First-principles data

Compound & System & Method & Remark & Result \\
\hline
an O vacancy with added N near the interface of amorphous Al2O3 on amorphous InGa3Zn2O8 & 1.1 Å into the amorphous InGa3Zn2O8 from interface 1 & TASK & one site in one model; the glass itself may hold the carrier; includes a wider rearrangement of the stack; an unsure charge correction; its depth differs with its charge; the same calculation in HSE06 missed its lab check & thermodynamic transition level ε(+4/+3) relative to the valence band maximum of amorphous InGa₃Zn₂O₈ 0.70 eV \\
oxygen interstitial near the heterointerface of an amorphous HfO₂ film on amorphous InGa₃Zn₂O₈ & interface 2, 0.0 Å deep in a-HfO₂, charge +2 bonded to 2 O, charge -2 bonded to 2 Hf + 1 In + 1 Zn & r²SCAN & one site in one model; the glass itself may hold the carrier; includes a wider rearrangement of the stack; the defect moves or rebonds away from this site; not converged with the cell's size; the same calculation in HSE06 missed its lab check & thermodynamic transition level ε(0/-2) relative to the valence band maximum of amorphous InGa₃Zn₂O₈ 0.79 eV \\